Relaxed structures from a DFT study of an adlayer of NH3 on Al-terminated D023-ZrAl3(110)

They can include metastable forms and reference structures, such as a clean host or a free molecule. Learned potentials proposed many of the starting structures, and made any amorphous part.

A slab (Al66H18N6Zr18), relaxed in rev-vdW-DF2 with the first 48 atoms held:
108
Lattice="12.1265 0 0 -0.2084 12.1247 0 0 0 25" pbc="T T F"
Al 6.063 0 6
Al 0.993 1.01 6
Al 8.05 2.021 6
Al 2.979 3.031 6
Al 10.036 4.042 6
Al 4.966 5.052 6
Al -0.104 6.062 6
Al 6.952 7.073 6
Al 1.882 8.083 6
Al 8.938 9.094 6
Al 3.869 10.104 6
Al 10.925 11.114 6
Al 3.529 0.505 7.417
Zr 10.662 1.439 7.417
Zr 5.437 2.602 7.417
Al 0.444 3.537 7.417
Al 7.502 4.546 7.417
Zr 2.508 5.481 7.417
Zr 9.41 6.644 7.417
Al 4.416 7.579 7.417
Al 11.474 8.588 7.417
Zr 6.481 9.523 7.417
Zr 1.256 10.685 7.417
Al 8.389 11.62 7.417
Al 6.063 0 8.834
Al 0.993 1.01 8.834
Al 8.05 2.021 8.834
Al 2.979 3.031 8.834
Al 10.036 4.042 8.834
Al 4.966 5.052 8.834
Al -0.104 6.062 8.834
Al 6.952 7.073 8.834
Al 1.882 8.083 8.834
Al 8.938 9.094 8.834
Al 3.869 10.104 8.834
Al 10.925 11.114 8.834
Zr 3.451 0.581 10.25
Al 10.584 1.516 10.25
Al 5.515 2.525 10.25
Zr 0.522 3.46 10.25
Zr 7.423 4.623 10.25
Al 2.43 5.558 10.25
Al 9.488 6.567 10.25
Zr 4.495 7.502 10.25
Zr 11.396 8.665 10.25
Al 6.403 9.599 10.25
Al 1.334 10.608 10.25
Zr 8.467 11.543 10.25
Al 6.055 0 11.597
Al 8.048 2.01 11.563
Al 10.027 4.041 11.596
Al 12.021 6.052 11.562
Al 1.874 8.083 11.597
Al 3.867 10.093 11.563
Al 0.999 1.02 11.713
Al 2.97 3.018 11.695
Al 4.971 5.061 11.713
Al 6.943 7.059 11.695
Al 8.944 9.103 11.713
Al 10.916 11.101 11.695
Zr 10.644 1.438 13.036
Zr 5.443 2.593 13.048
Zr 2.49 5.479 13.037
Zr 9.415 6.635 13.049
Zr 6.463 9.521 13.036
Zr 1.262 10.676 13.049
Al 3.466 0.58 13.434
Al 0.499 3.467 13.396
Al 7.439 4.621 13.435
Al 4.472 7.508 13.395
Al 11.411 8.663 13.435
Al 8.444 11.55 13.394
Al 8.041 2.018 14.18
Al 12.014 6.06 14.18
Al 3.86 10.101 14.181
Al 6.062 0.001 14.319
Al 10.034 4.042 14.318
Al 1.88 8.084 14.319
Al 0.968 1.006 14.499
Al 4.94 5.048 14.499
Al 8.913 9.089 14.5
Al 2.977 3.036 14.586
Al 6.95 7.078 14.586
Al 10.922 11.119 14.586
N 10.196 3.835 16.402
N 2.044 7.87 16.401
N 6.026 11.907 16.401
H 10.876 3.073 16.545
H 2.715 7.1 16.541
H 6.709 11.145 16.533
N 2.955 3.002 16.681
N 6.908 7.064 16.68
N 10.886 11.104 16.681
H 9.306 3.544 16.826
H 1.151 7.589 16.826
H 5.139 11.611 16.828
H 6.578 0.631 16.869
H 10.537 4.687 16.866
H 2.396 8.717 16.867
H 2.824 2.044 17.031
H 3.838 3.387 17.046
H 2.18 3.578 17.034
H 6.757 6.113 17.042
H 6.138 7.656 17.015
H 10.719 10.155 17.042
H 11.778 11.463 17.05
H 10.13 11.711 17.019
H 7.791 7.442 17.052

A slab (Al66H24N8Zr18), relaxed in rev-vdW-DF2 with the first 48 atoms held:
116
Lattice="12.1265 0 0 -0.2084 12.1247 0 0 0 25" pbc="T T F"
Al 6.063 0 6
Al 0.993 1.01 6
Al 8.05 2.021 6
Al 2.979 3.031 6
Al 10.036 4.042 6
Al 4.966 5.052 6
Al -0.104 6.062 6
Al 6.952 7.073 6
Al 1.882 8.083 6
Al 8.938 9.094 6
Al 3.869 10.104 6
Al 10.925 11.114 6
Al 3.529 0.505 7.417
Zr 10.662 1.439 7.417
Zr 5.437 2.602 7.417
Al 0.444 3.537 7.417
Al 7.502 4.546 7.417
Zr 2.508 5.481 7.417
Zr 9.41 6.644 7.417
Al 4.416 7.579 7.417
Al 11.474 8.588 7.417
Zr 6.481 9.523 7.417
Zr 1.256 10.685 7.417
Al 8.389 11.62 7.417
Al 6.063 0 8.834
Al 0.993 1.01 8.834
Al 8.05 2.021 8.834
Al 2.979 3.031 8.834
Al 10.036 4.042 8.834
Al 4.966 5.052 8.834
Al -0.104 6.062 8.834
Al 6.952 7.073 8.834
Al 1.882 8.083 8.834
Al 8.938 9.094 8.834
Al 3.869 10.104 8.834
Al 10.925 11.114 8.834
Zr 3.451 0.581 10.25
Al 10.584 1.516 10.25
Al 5.515 2.525 10.25
Zr 0.522 3.46 10.25
Zr 7.423 4.623 10.25
Al 2.43 5.558 10.25
Al 9.488 6.567 10.25
Zr 4.495 7.502 10.25
Zr 11.396 8.665 10.25
Al 6.403 9.599 10.25
Al 1.334 10.608 10.25
Zr 8.467 11.543 10.25
Al 8.051 2.019 11.556
Al 10.03 4.043 11.598
Al 12.021 6.062 11.576
Al 1.885 8.084 11.595
Al 3.871 10.098 11.572
Al 5.85 12.123 11.599
Al 1.002 1.018 11.69
Al 2.976 3.027 11.688
Al 4.975 5.062 11.71
Al 6.937 7.059 11.702
Al 8.939 9.096 11.689
Al 10.921 11.108 11.684
Zr 10.662 1.447 13.04
Zr 5.448 2.594 13.048
Zr 2.489 5.493 13.025
Zr 9.41 6.631 13.037
Zr 1.263 10.676 13.046
Zr 6.476 9.522 13.06
Al 3.467 0.579 13.4
Al 0.51 3.465 13.409
Al 7.441 4.618 13.426
Al 4.468 7.518 13.367
Al 11.41 8.655 13.387
Al 8.462 11.538 13.398
Al 8.058 2.013 14.166
Al 12.011 6.062 14.208
Al 3.871 10.107 14.198
Al 10.033 4.044 14.325
Al 1.879 8.09 14.323
Al 5.862 12.113 14.325
Al 0.995 0.988 14.545
Al 4.954 5.047 14.492
Al 8.942 9.051 14.533
Al 10.924 11.142 14.521
Al 2.992 3.066 14.563
Al 6.94 7.074 14.583
N 5.952 0.243 16.413
N 9.969 4.003 16.427
N 2.115 7.853 16.401
H 1.707 4.21 16.468
H 2.839 7.122 16.496
H 9.606 7.521 16.492
N 9.621 8.552 16.548
H 1.227 11.507 16.513
N 1.569 0.406 16.568
H 2.587 0.549 16.646
H 10.605 0.51 16.556
H 5.508 1.163 16.553
N 2.531 3.6 16.591
H 10.618 8.812 16.604
H 9.307 11.398 16.627
N 10.316 11.605 16.572
H 8.991 3.956 16.747
N 6.543 7.311 16.666
H 10.455 3.163 16.773
H 10.413 4.838 16.835
H 5.628 6.856 16.814
H 6.882 0.28 16.852
H 3.302 4.201 16.918
H 1.26 7.501 16.854
H 6.441 8.318 16.862
H 2.434 8.704 16.886
H 5.186 11.638 16.878
H 2.318 2.912 17.326
H 7.202 6.9 17.341
H 1.119 0.758 17.427
H 9.154 8.85 17.418
H 10.771 11.247 17.425

A slab (Al66H24N8Zr18), relaxed in rev-vdW-DF2 with the first 48 atoms held:
116
Lattice="12.1265 0 0 -0.2084 12.1247 0 0 0 25" pbc="T T F"
Al 6.063 0 6
Al 0.993 1.01 6
Al 8.05 2.021 6
Al 2.979 3.031 6
Al 10.036 4.042 6
Al 4.966 5.052 6
Al -0.104 6.062 6
Al 6.952 7.073 6
Al 1.882 8.083 6
Al 8.938 9.094 6
Al 3.869 10.104 6
Al 10.925 11.114 6
Al 3.529 0.505 7.417
Zr 10.662 1.439 7.417
Zr 5.437 2.602 7.417
Al 0.444 3.537 7.417
Al 7.502 4.546 7.417
Zr 2.508 5.481 7.417
Zr 9.41 6.644 7.417
Al 4.416 7.579 7.417
Al 11.474 8.588 7.417
Zr 6.481 9.523 7.417
Zr 1.256 10.685 7.417
Al 8.389 11.62 7.417
Al 6.063 0 8.834
Al 0.993 1.01 8.834
Al 8.05 2.021 8.834
Al 2.979 3.031 8.834
Al 10.036 4.042 8.834
Al 4.966 5.052 8.834
Al -0.104 6.062 8.834
Al 6.952 7.073 8.834
Al 1.882 8.083 8.834
Al 8.938 9.094 8.834
Al 3.869 10.104 8.834
Al 10.925 11.114 8.834
Zr 3.451 0.581 10.25
Al 10.584 1.516 10.25
Al 5.515 2.525 10.25
Zr 0.522 3.46 10.25
Zr 7.423 4.623 10.25
Al 2.43 5.558 10.25
Al 9.488 6.567 10.25
Zr 4.495 7.502 10.25
Zr 11.396 8.665 10.25
Al 6.403 9.599 10.25
Al 1.334 10.608 10.25
Zr 8.467 11.543 10.25
Al 8.051 2.033 11.549
Al 1.897 8.087 11.548
Al 6.07 0.005 11.588
Al 10.04 4.043 11.588
Al -0.1 6.071 11.593
Al 3.867 10.109 11.594
Al 1.011 1.024 11.704
Al 2.971 3.021 11.721
Al 4.976 5.061 11.688
Al 6.944 7.065 11.705
Al 8.944 9.099 11.688
Al 10.922 11.113 11.69
Zr 10.667 1.453 13.035
Zr 5.455 2.604 13.037
Zr 2.512 5.499 13.035
Zr 9.427 6.634 13.035
Zr 6.475 9.539 13.046
Zr 1.253 10.688 13.059
Al 3.481 0.554 13.408
Al 0.498 3.494 13.427
Al 7.444 4.615 13.385
Al 4.486 7.521 13.378
Al 11.38 8.668 13.446
Al 8.465 11.542 13.385
Al 8.067 2.009 14.153
Al 1.867 8.097 14.15
Al 10.027 4.045 14.306
Al 12.02 6.07 14.319
Al 3.863 10.088 14.315
Al 5.861 12.122 14.314
Al 2.994 3.051 14.518
Al 6.96 7.087 14.491
Al 10.921 11.158 14.544
Al 1.008 1.019 14.588
Al 4.965 5.054 14.578
Al 8.911 9.061 14.563
N 5.879 0.502 16.392
H 5.111 1.198 16.371
N 9.714 4.104 16.411
H 1.08 5.064 16.376
N 0.419 5.861 16.399
N 4.112 9.635 16.39
H 10.565 0.637 16.491
H 3.598 8.754 16.536
H 5.116 9.44 16.532
H 9.22 11.583 16.548
N 10.239 11.737 16.542
H 8.893 3.506 16.592
H 0.977 6.69 16.644
N 1.358 0.799 16.687
H 6.727 1.023 16.659
N 5.045 5.037 16.674
H 9.477 5.066 16.7
N 9.247 8.736 16.65
H 2.317 1.155 16.823
H 8.928 7.761 16.761
H 10.255 8.762 16.864
H 1.129 11.924 16.944
H 10.484 3.746 16.994
H 4.385 4.331 17.037
H 5.993 4.799 16.994
H 11.853 5.704 17.145
H 4.805 5.953 17.072
H 3.78 10.305 17.098
H 5.476 11.928 17.123
H 0.752 1.326 17.332
H 8.743 9.309 17.341
H 10.632 11.394 17.432

A slab (Al66H24N8Zr18), relaxed in rev-vdW-DF2 with the first 48 atoms held:
116
Lattice="12.1265 0 0 -0.2084 12.1247 0 0 0 25" pbc="T T F"
Al 6.063 0 6
Al 0.993 1.01 6
Al 8.05 2.021 6
Al 2.979 3.031 6
Al 10.036 4.042 6
Al 4.966 5.052 6
Al -0.104 6.062 6
Al 6.952 7.073 6
Al 1.882 8.083 6
Al 8.938 9.094 6
Al 3.869 10.104 6
Al 10.925 11.114 6
Al 3.529 0.505 7.417
Zr 10.662 1.439 7.417
Zr 5.437 2.602 7.417
Al 0.444 3.537 7.417
Al 7.502 4.546 7.417
Zr 2.508 5.481 7.417
Zr 9.41 6.644 7.417
Al 4.416 7.579 7.417
Al 11.474 8.588 7.417
Zr 6.481 9.523 7.417
Zr 1.256 10.685 7.417
Al 8.389 11.62 7.417
Al 6.063 0 8.834
Al 0.993 1.01 8.834
Al 8.05 2.021 8.834
Al 2.979 3.031 8.834
Al 10.036 4.042 8.834
Al 4.966 5.052 8.834
Al -0.104 6.062 8.834
Al 6.952 7.073 8.834
Al 1.882 8.083 8.834
Al 8.938 9.094 8.834
Al 3.869 10.104 8.834
Al 10.925 11.114 8.834
Zr 3.451 0.581 10.25
Al 10.584 1.516 10.25
Al 5.515 2.525 10.25
Zr 0.522 3.46 10.25
Zr 7.423 4.623 10.25
Al 2.43 5.558 10.25
Al 9.488 6.567 10.25
Zr 4.495 7.502 10.25
Zr 11.396 8.665 10.25
Al 6.403 9.599 10.25
Al 1.334 10.608 10.25
Zr 8.467 11.543 10.25
Al 6.057 0.001 11.598
Al 8.048 2.02 11.577
Al 10.04 4.042 11.595
Al -0.101 6.057 11.572
Al 1.877 8.081 11.598
Al 3.87 10.103 11.556
Al 1.003 1.021 11.71
Al 2.965 3.017 11.702
Al 4.967 5.054 11.689
Al 6.948 7.066 11.684
Al 8.947 9.101 11.689
Al 10.921 11.11 11.688
Zr 10.643 1.451 13.025
Zr 5.438 2.59 13.038
Zr 9.418 6.634 13.045
Zr 6.481 9.53 13.04
Zr 1.267 10.677 13.048
Zr 2.505 5.48 13.059
Al 3.469 0.575 13.42
Al 0.496 3.476 13.366
Al 7.438 4.613 13.387
Al 4.49 7.497 13.399
Al 11.415 8.66 13.399
Al 8.457 11.547 13.411
Al 8.039 2.02 14.209
Al -0.1 6.065 14.199
Al 3.877 10.096 14.165
Al 10.035 4.048 14.323
Al 1.89 8.072 14.325
Al 5.853 12.123 14.326
Al 0.983 1.005 14.494
Al 4.971 5.011 14.534
Al 6.953 7.1 14.52
Al 8.944 9.069 14.542
Al 2.968 3.031 14.585
Al 10.938 11.148 14.563
N 5.921 0.025 16.426
N 10.276 3.804 16.4
N 1.775 8.322 16.413
H 9.867 0.178 16.462
H 10.997 3.069 16.488
H 5.625 3.484 16.501
N 5.649 4.515 16.549
H 9.392 7.463 16.506
H 6.648 4.768 16.6
H 5.344 7.378 16.628
N 6.356 7.571 16.572
N 9.52 8.487 16.565
H 6.452 8.599 16.558
H 10.536 8.636 16.643
H 1.356 9.253 16.56
N 10.472 11.68 16.59
H 4.948 0.244 16.683
N 2.541 3.312 16.66
H 6.535 0.747 16.83
H 1.645 2.824 16.814
H 2.392 4.322 16.808
H 5.951 11.234 16.832
H 11.457 0.143 16.928
H 9.421 3.453 16.855
H 10.601 4.652 16.887
H 1.197 7.605 16.873
H 2.704 8.328 16.856
H 10.242 10.991 17.319
H 3.206 2.962 17.363
H 5.186 4.825 17.416
H 6.807 7.204 17.424
H 9.067 8.832 17.426

A slab (Al66H24N8Zr18), relaxed in rev-vdW-DF2 with the first 48 atoms held:
116
Lattice="12.1265 0 0 -0.2084 12.1247 0 0 0 25" pbc="T T F"
Al 6.063 0 6
Al 0.993 1.01 6
Al 8.05 2.021 6
Al 2.979 3.031 6
Al 10.036 4.042 6
Al 4.966 5.052 6
Al -0.104 6.062 6
Al 6.952 7.073 6
Al 1.882 8.083 6
Al 8.938 9.094 6
Al 3.869 10.104 6
Al 10.925 11.114 6
Al 3.529 0.505 7.417
Zr 10.662 1.439 7.417
Zr 5.437 2.602 7.417
Al 0.444 3.537 7.417
Al 7.502 4.546 7.417
Zr 2.508 5.481 7.417
Zr 9.41 6.644 7.417
Al 4.416 7.579 7.417
Al 11.474 8.588 7.417
Zr 6.481 9.523 7.417
Zr 1.256 10.685 7.417
Al 8.389 11.62 7.417
Al 6.063 0 8.834
Al 0.993 1.01 8.834
Al 8.05 2.021 8.834
Al 2.979 3.031 8.834
Al 10.036 4.042 8.834
Al 4.966 5.052 8.834
Al -0.104 6.062 8.834
Al 6.952 7.073 8.834
Al 1.882 8.083 8.834
Al 8.938 9.094 8.834
Al 3.869 10.104 8.834
Al 10.925 11.114 8.834
Zr 3.451 0.581 10.25
Al 10.584 1.516 10.25
Al 5.515 2.525 10.25
Zr 0.522 3.46 10.25
Zr 7.423 4.623 10.25
Al 2.43 5.558 10.25
Al 9.488 6.567 10.25
Zr 4.495 7.502 10.25
Zr 11.396 8.665 10.25
Al 6.403 9.599 10.25
Al 1.334 10.608 10.25
Zr 8.467 11.543 10.25
Al 8.051 2.033 11.549
Al 1.898 8.087 11.549
Al 6.07 0.005 11.588
Al 10.04 4.043 11.588
Al -0.1 6.071 11.593
Al 3.867 10.109 11.594
Al 1.011 1.024 11.704
Al 2.971 3.021 11.721
Al 4.976 5.061 11.688
Al 6.944 7.065 11.705
Al 8.944 9.099 11.688
Al 10.922 11.113 11.69
Zr 10.667 1.453 13.035
Zr 5.455 2.604 13.038
Zr 2.511 5.499 13.035
Zr 9.427 6.634 13.035
Zr 6.475 9.539 13.046
Zr 1.254 10.688 13.059
Al 3.481 0.555 13.408
Al 0.498 3.494 13.428
Al 7.444 4.615 13.385
Al 4.485 7.521 13.378
Al 11.38 8.668 13.446
Al 8.465 11.541 13.385
Al 8.068 2.008 14.151
Al 1.867 8.095 14.152
Al 10.026 4.044 14.307
Al 12.019 6.069 14.319
Al 3.863 10.089 14.315
Al 5.861 12.122 14.313
Al 2.994 3.051 14.519
Al 6.96 7.087 14.491
Al 10.921 11.158 14.544
Al 1.008 1.019 14.588
Al 4.965 5.055 14.578
Al 8.911 9.061 14.563
N 5.887 0.5 16.393
H 5.111 1.187 16.381
N 9.694 4.114 16.409
H 1.083 5.066 16.372
N 0.414 5.856 16.398
N 4.105 9.646 16.391
H 10.561 0.637 16.49
H 3.569 8.779 16.549
H 5.104 9.43 16.532
H 9.219 11.579 16.547
N 10.238 11.737 16.541
H 8.862 3.529 16.58
N 1.354 0.807 16.688
H 6.733 1.031 16.651
N 5.005 5.075 16.674
H 9.466 5.08 16.69
H 0.964 6.69 16.652
N 9.247 8.736 16.651
H 2.312 1.164 16.824
H 8.923 7.762 16.762
H 10.254 8.758 16.863
H 10.451 3.747 17.003
H 4.433 4.297 17.036
H 5.966 4.977 17.028
H 4.628 5.958 17.041
H 1.124 11.934 16.95
H 11.848 5.687 17.141
H 3.791 10.331 17.093
H 5.501 11.924 17.126
H 0.745 1.338 17.327
H 8.745 9.311 17.341
H 10.632 11.396 17.432

A slab (Al66H27N9Zr18), relaxed in rev-vdW-DF2 with the first 48 atoms held:
120
Lattice="12.1265 0 0 -0.2084 12.1247 0 0 0 25" pbc="T T F"
Al 6.063 0 6
Al 0.993 1.01 6
Al 8.05 2.021 6
Al 2.979 3.031 6
Al 10.036 4.042 6
Al 4.966 5.052 6
Al -0.104 6.062 6
Al 6.952 7.073 6
Al 1.882 8.083 6
Al 8.938 9.094 6
Al 3.869 10.104 6
Al 10.925 11.114 6
Al 3.529 0.505 7.417
Zr 10.662 1.439 7.417
Zr 5.437 2.602 7.417
Al 0.444 3.537 7.417
Al 7.502 4.546 7.417
Zr 2.508 5.481 7.417
Zr 9.41 6.644 7.417
Al 4.416 7.579 7.417
Al 11.474 8.588 7.417
Zr 6.481 9.523 7.417
Zr 1.256 10.685 7.417
Al 8.389 11.62 7.417
Al 6.063 0 8.834
Al 0.993 1.01 8.834
Al 8.05 2.021 8.834
Al 2.979 3.031 8.834
Al 10.036 4.042 8.834
Al 4.966 5.052 8.834
Al -0.104 6.062 8.834
Al 6.952 7.073 8.834
Al 1.882 8.083 8.834
Al 8.938 9.094 8.834
Al 3.869 10.104 8.834
Al 10.925 11.114 8.834
Zr 3.451 0.581 10.25
Al 10.584 1.516 10.25
Al 5.515 2.525 10.25
Zr 0.522 3.46 10.25
Zr 7.423 4.623 10.25
Al 2.43 5.558 10.25
Al 9.488 6.567 10.25
Zr 4.495 7.502 10.25
Zr 11.396 8.665 10.25
Al 6.403 9.599 10.25
Al 1.334 10.608 10.25
Zr 8.467 11.543 10.25
Al 6.063 0 11.597
Al 8.049 2.02 11.566
Al 10.036 4.041 11.597
Al -0.104 6.061 11.567
Al 1.883 8.082 11.597
Al 3.868 10.103 11.569
Al 0.999 1.017 11.69
Al 2.973 3.025 11.69
Al 4.972 5.058 11.689
Al 6.945 7.067 11.686
Al 8.944 9.099 11.685
Al 10.918 11.11 11.685
Zr 10.656 1.449 13.045
Zr 5.442 2.592 13.043
Zr 2.504 5.489 13.046
Zr 9.415 6.632 13.04
Zr 6.476 9.533 13.041
Zr 1.26 10.674 13.04
Al 3.463 0.575 13.392
Al 0.51 3.464 13.398
Al 7.434 4.62 13.393
Al 4.48 7.51 13.392
Al 11.409 8.658 13.39
Al 8.454 11.548 13.394
Al 8.049 2.022 14.188
Al -0.105 6.061 14.19
Al 3.868 10.106 14.192
Al 10.033 4.05 14.325
Al 1.879 8.091 14.326
Al 5.856 12.118 14.326
Al 0.992 0.978 14.539
Al 2.982 3.056 14.541
Al 4.965 5.025 14.538
Al 6.951 7.105 14.527
Al 8.94 9.062 14.524
Al 10.923 11.139 14.527
N 6.023 0.075 16.432
N 10.11 3.94 16.428
N 1.959 7.977 16.429
H 9.435 7.523 16.54
H 1.252 11.54 16.546
N 1.592 0.44 16.573
H 10.649 0.499 16.591
H 2.611 0.589 16.627
N 2.412 3.515 16.592
H 5.509 3.507 16.564
H 2.527 4.541 16.615
N 5.599 4.536 16.571
H 6.611 4.732 16.614
H 5.368 7.442 16.649
N 6.384 7.601 16.576
H 6.511 8.626 16.567
N 9.547 8.55 16.562
H 10.563 8.721 16.611
H 9.319 11.416 16.634
N 10.333 11.597 16.576
H 5.33 0.787 16.709
H 10.802 3.213 16.669
H 1.398 3.34 16.669
H 2.629 7.23 16.666
H 6.932 0.376 16.812
H 9.208 3.641 16.827
H 1.05 7.706 16.831
H 10.395 4.828 16.866
H 2.272 8.856 16.867
H 5.552 11.298 16.857
H 1.162 0.81 17.434
H 2.875 3.111 17.42
H 5.158 4.903 17.428
H 6.835 7.215 17.42
H 9.112 8.916 17.423
H 10.784 11.203 17.416

A slab (Al66H27N9Zr18), relaxed in rev-vdW-DF2 with the first 48 atoms held:
120
Lattice="12.1265 0 0 -0.2084 12.1247 0 0 0 25" pbc="T T F"
Al 6.063 0 6
Al 0.993 1.01 6
Al 8.05 2.021 6
Al 2.979 3.031 6
Al 10.036 4.042 6
Al 4.966 5.052 6
Al -0.104 6.062 6
Al 6.952 7.073 6
Al 1.882 8.083 6
Al 8.938 9.094 6
Al 3.869 10.104 6
Al 10.925 11.114 6
Al 3.529 0.505 7.417
Zr 10.662 1.439 7.417
Zr 5.437 2.602 7.417
Al 0.444 3.537 7.417
Al 7.502 4.546 7.417
Zr 2.508 5.481 7.417
Zr 9.41 6.644 7.417
Al 4.416 7.579 7.417
Al 11.474 8.588 7.417
Zr 6.481 9.523 7.417
Zr 1.256 10.685 7.417
Al 8.389 11.62 7.417
Al 6.063 0 8.834
Al 0.993 1.01 8.834
Al 8.05 2.021 8.834
Al 2.979 3.031 8.834
Al 10.036 4.042 8.834
Al 4.966 5.052 8.834
Al -0.104 6.062 8.834
Al 6.952 7.073 8.834
Al 1.882 8.083 8.834
Al 8.938 9.094 8.834
Al 3.869 10.104 8.834
Al 10.925 11.114 8.834
Zr 3.451 0.581 10.25
Al 10.584 1.516 10.25
Al 5.515 2.525 10.25
Zr 0.522 3.46 10.25
Zr 7.423 4.623 10.25
Al 2.43 5.558 10.25
Al 9.488 6.567 10.25
Zr 4.495 7.502 10.25
Zr 11.396 8.665 10.25
Al 6.403 9.599 10.25
Al 1.334 10.608 10.25
Zr 8.467 11.543 10.25
Al 8.049 2.019 11.567
Al 10.036 4.04 11.597
Al -0.105 6.06 11.567
Al 1.882 8.082 11.597
Al 3.868 10.102 11.567
Al 5.855 12.123 11.597
Al 0.998 1.017 11.689
Al 2.972 3.026 11.686
Al 4.971 5.059 11.689
Al 6.945 7.068 11.686
Al 8.944 9.1 11.689
Al 10.917 11.11 11.686
Zr 10.656 1.448 13.046
Zr 5.441 2.59 13.039
Zr 2.502 5.489 13.046
Zr 9.414 6.632 13.039
Zr 6.475 9.531 13.046
Zr 1.26 10.674 13.039
Al 3.461 0.576 13.389
Al 0.507 3.467 13.396
Al 7.433 4.618 13.389
Al 4.48 7.508 13.396
Al 11.406 8.66 13.389
Al 8.453 11.55 13.396
Al 8.047 2.022 14.19
Al 12.019 6.064 14.189
Al 3.865 10.105 14.19
Al 6.058 0.009 14.325
Al 10.031 4.051 14.325
Al 1.877 8.092 14.325
Al 0.993 0.978 14.537
Al 2.979 3.056 14.53
Al 4.965 5.019 14.537
Al 6.951 7.097 14.53
Al 8.938 9.061 14.537
Al 10.924 11.139 14.53
N 10.139 3.913 16.426
N 1.985 7.954 16.426
N 5.958 11.996 16.426
H 5.503 3.443 16.517
H 9.476 7.486 16.517
H 1.321 11.527 16.518
N 1.639 0.429 16.558
H 10.722 0.472 16.631
H 2.655 0.601 16.589
H 10.816 3.161 16.632
N 2.439 3.489 16.593
H 2.57 4.513 16.632
N 5.612 4.47 16.558
H 6.628 4.642 16.588
H 2.662 7.203 16.633
N 6.411 7.53 16.592
N 9.584 8.513 16.558
H 6.538 8.554 16.63
H 10.6 8.686 16.589
H 6.634 11.244 16.632
N 10.384 11.573 16.593
H 1.424 3.327 16.678
H 5.397 7.364 16.679
H 9.37 11.409 16.679
H 9.24 3.631 16.842
H 1.085 7.673 16.841
H 5.058 11.715 16.842
H 6.489 0.742 16.873
H 10.461 4.784 16.873
H 2.306 8.825 16.873
H 1.221 0.776 17.435
H 2.906 3.065 17.409
H 5.194 4.816 17.435
H 6.88 7.108 17.408
H 9.165 8.86 17.435
H 10.852 11.149 17.408

A slab (Al66H27N9Zr18), relaxed in rev-vdW-DF2 with the first 48 atoms held:
120
Lattice="12.1265 0 0 -0.2084 12.1247 0 0 0 25" pbc="T T F"
Al 6.063 0 6
Al 0.993 1.01 6
Al 8.05 2.021 6
Al 2.979 3.031 6
Al 10.036 4.042 6
Al 4.966 5.052 6
Al -0.104 6.062 6
Al 6.952 7.073 6
Al 1.882 8.083 6
Al 8.938 9.094 6
Al 3.869 10.104 6
Al 10.925 11.114 6
Al 3.529 0.505 7.417
Zr 10.662 1.439 7.417
Zr 5.437 2.602 7.417
Al 0.444 3.537 7.417
Al 7.502 4.546 7.417
Zr 2.508 5.481 7.417
Zr 9.41 6.644 7.417
Al 4.416 7.579 7.417
Al 11.474 8.588 7.417
Zr 6.481 9.523 7.417
Zr 1.256 10.685 7.417
Al 8.389 11.62 7.417
Al 6.063 0 8.834
Al 0.993 1.01 8.834
Al 8.05 2.021 8.834
Al 2.979 3.031 8.834
Al 10.036 4.042 8.834
Al 4.966 5.052 8.834
Al -0.104 6.062 8.834
Al 6.952 7.073 8.834
Al 1.882 8.083 8.834
Al 8.938 9.094 8.834
Al 3.869 10.104 8.834
Al 10.925 11.114 8.834
Zr 3.451 0.581 10.25
Al 10.584 1.516 10.25
Al 5.515 2.525 10.25
Zr 0.522 3.46 10.25
Zr 7.423 4.623 10.25
Al 2.43 5.558 10.25
Al 9.488 6.567 10.25
Zr 4.495 7.502 10.25
Zr 11.396 8.665 10.25
Al 6.403 9.599 10.25
Al 1.334 10.608 10.25
Zr 8.467 11.543 10.25
Al 6.063 -0.001 11.597
Al 8.048 2.019 11.567
Al 10.036 4.041 11.597
Al 12.021 6.06 11.567
Al 1.882 8.082 11.597
Al 3.867 10.102 11.567
Al 0.997 1.017 11.688
Al 2.971 3.026 11.687
Al 4.97 5.059 11.688
Al 6.944 7.068 11.686
Al 8.943 9.101 11.688
Al 10.917 11.11 11.686
Zr 10.654 1.45 13.046
Zr 5.439 2.592 13.04
Zr 2.5 5.491 13.045
Zr 9.412 6.634 13.04
Zr 6.473 9.533 13.045
Zr 1.258 10.676 13.04
Al 3.458 0.579 13.392
Al 0.505 3.468 13.393
Al 7.43 4.62 13.393
Al 4.477 7.51 13.391
Al 11.404 8.662 13.392
Al 8.45 11.552 13.391
Al 8.045 2.024 14.19
Al 12.018 6.066 14.19
Al 3.864 10.106 14.19
Al 6.055 0.01 14.326
Al 10.028 4.052 14.325
Al 1.874 8.093 14.326
Al 0.989 0.981 14.535
Al 2.975 3.058 14.53
Al 4.961 5.021 14.536
Al 6.947 7.1 14.529
Al 8.934 9.063 14.535
Al 10.919 11.141 14.529
N 10.106 3.946 16.428
N 1.954 7.987 16.429
N 5.925 12.03 16.429
H 5.483 3.474 16.542
H 9.458 7.505 16.529
H 1.308 11.555 16.534
N 1.608 0.459 16.569
H 10.665 0.486 16.603
H 2.621 0.648 16.628
N 2.412 3.503 16.586
H 2.523 4.53 16.606
N 5.581 4.502 16.571
H 6.594 4.686 16.625
N 6.381 7.553 16.583
N 9.559 8.533 16.567
H 6.501 8.578 16.603
H 10.572 8.713 16.618
N 10.354 11.584 16.583
H 10.766 3.19 16.669
H 1.4 3.325 16.666
H 2.617 7.234 16.669
H 5.367 7.385 16.658
H 6.591 11.28 16.671
H 9.343 11.399 16.665
H 9.193 3.689 16.831
H 1.043 7.728 16.833
H 5.014 11.766 16.832
H 6.452 0.785 16.861
H 10.431 4.823 16.861
H 2.277 8.866 16.86
H 1.161 0.805 17.432
H 2.88 3.104 17.414
H 5.139 4.856 17.434
H 6.841 7.15 17.414
H 9.121 8.879 17.435
H 10.825 11.186 17.41
